First-principles data

formula; space group; theory; total magnetic moment per atom [μB/atom]
Ba4SrGe3; I4/mcm, No. 140; DFT (PBEsol); 0.0
Ta5Ge3; I4/mcm, No. 140; r2SCAN meta-GGA; 0.0